Computed values

Formula & Functional & Remark & Result \\
\hline
Ga single atom on freestanding 1H-MoS2 (monolayer) with a 21.8° tilt grain boundary of 5-7 dislocation cores and Mo-Mo bonds & HSE06+rVV10 on r2SCAN+rVV10 geometries & the same calculation in r2SCAN+rVV10 missed its lab check & binding energy (at its deepest site, against the free atom, positive if bound) 3.10 eV; energy relative to the free atom (at the transition state for passing through) -2.77 eV; energy relative to an adatom on the pristine sheet (at its deepest site) -1.60 eV; energy relative to an adatom on the pristine sheet (at the transition state for passing through) -1.26 eV \\
one Nb atom on suspended single-layer h-BN with a double vacancy & HSE06+rVV10 on r2SCAN+rVV10 geometries & the same calculation in r2SCAN+rVV10 missed its lab check & binding energy (at its deepest site, against the free atom, positive if bound) 9.36 eV; energy relative to the free atom (at the transition state for passing through) -8.24 eV; energy relative to an adatom on the pristine sheet (at its deepest site) -8.44 eV; energy relative to an adatom on the pristine sheet (at the transition state for passing through) -7.32 eV \\
Sb single atom on pristine GaSe monolayer, free-standing & HSE06+rVV10 on r2SCAN+rVV10 geometries & the same calculation in r2SCAN+rVV10 missed its lab check & binding energy (at its deepest site, against the free atom, positive if bound) 0.25 eV; energy relative to the free atom (at the transition state for passing through) 0.80 eV \\
one Fe atom on a free-standing 1H-MoS2 monolayer with a top-bottom S vacancy pair at the closest possible separation & rev-vdW-DF2 on r2SCAN+rVV10 geometries & the same calculation in r2SCAN+rVV10 missed its lab check & binding energy (at its deepest site, against the free atom, positive if bound) 3.60 eV; energy relative to the free atom (at the transition state for passing through) -1.49 eV; energy relative to an adatom on the pristine sheet (at its deepest site) -1.31 eV; energy relative to an adatom on the pristine sheet (at the transition state for passing through) 0.79 eV \\
single Pt atom on free-standing pristine h-BN monolayer & HSE06+rVV10 on r2SCAN+rVV10 geometries & the same calculation in r2SCAN+rVV10 missed its lab check & binding energy (at its deepest site, against the free atom, positive if bound) 1.55 eV; energy relative to the free atom (at the transition state for passing through) 4.56 eV \\
single Ir adatom on free-standing pristine monolayer h-BN under 4% biaxial tensile strain & rev-vdW-DF2 on r2SCAN+rVV10 geometries & the same calculation in r2SCAN+rVV10 missed its lab check & binding energy (at its deepest site, against the free atom, positive if bound) 1.57 eV; energy relative to the free atom (at the transition state for passing through) 1.98 eV \\
one Sn atom on free-standing monolayer 1H-WSe2 with one Se vacancy in the upper face & HSE06+rVV10 on r2SCAN+rVV10 geometries & the same calculation in r2SCAN+rVV10 missed its lab check & binding energy (at its deepest site, against the free atom, positive if bound) 3.55 eV; energy relative to the free atom (at the transition state for passing through) 2.84 eV; energy relative to an adatom on the pristine sheet (at its deepest site) -2.57 eV; energy relative to an adatom on the pristine sheet (at the transition state for passing through) 3.82 eV \\
isolated Mo atom on a suspended pristine 1H-WSe2 monolayer & RPBE on r2SCAN+rVV10 geometries & the same calculation in r2SCAN+rVV10 missed its lab check; a lower state that displaces an atom of the sheet isn't counted & binding energy (at its deepest site, against the free atom, positive if bound) 0.15 eV \\